Crystal, Space group, Case, Functional, Remark, Volume [Å³ per atom]
Ni2RhAl5, #3, -, SevenNet-l3i5 (machine-learned potential), -, 13.6
RuPt2CoGe2, P-6m2, -, r²SCAN, -, 13.9
SrAg2S2, P-3m1, -, MS0, -, 22.4
LiYbCu2P2, #164, -, PBEsol, -, 14.3
Hf3NbCN3, Amm2, -, PET-OMAD-S (machine-learned potential), -, 11.4
Sn7Si2C, #160, -, PBEsol, -, 28.1
GaPd6Te, #123, -, PET-OMat-S (machine-learned potential), -, 16.0
CsCl-type CoSi, -, -3% biaxial strain in the (001) plane, r2SCAN+rVV10, -, 10.3
RuPt4NiSi4, #38, -, PET-OMat-S (machine-learned potential), -, 14.5
Ti6W5Al, #71, -, r²SCAN, -, 16.0
Sn3SeTe2, I4/mmm, at 2 GPa, PBEsol, -, 28.5
FeSbO4, #109, -1.2% biaxial strain in the (001) plane, PET-OMat-S (machine-learned potential), -, 11.3
AgGa3AsPSe2, #1, -, PET-OMAD-S (machine-learned potential), -, 22.8
In4S2Se3Te, Pm, -, PET-OMAD-S+D3(BJ) (machine-learned potential), -, 24.1
Hf2ZrNbS8, #156, at 8 GPa, r2SCAN+D3(BJ), -, 18.8
Ag2HgSnS2Te2, #5, -, PET-MAD-S 1.6 (machine-learned potential), -, 28.8
Cu7Ag2, #162, -, PBEsol, -, 12.6
BaPtPb3, I4mm, -, r²SCAN, -, 30.1
Mn3Co4Ga, #123, -, MACE-MPA-0 (machine-learned potential), -, 11.9
BaPdAs, #187, -, LDA, -, 24.7
NbMo3S7Se, #156, -, GFN1-xTB (tight binding), doubtful: it relaxed to a cell whose proportions differ from the given one's by over 8%, 17.6
In4AlN4Sb, #160, +2% biaxial strain in the (0001) plane, PET-MAD-S 1.6 (machine-learned potential), -, 18.1
Mg4SiGeO8, #216, -1.5% biaxial strain in the (001) plane, r²SCAN, -, 9.5
Nb10Mo, #12, at 2 GPa, r²SCAN, -, 17.6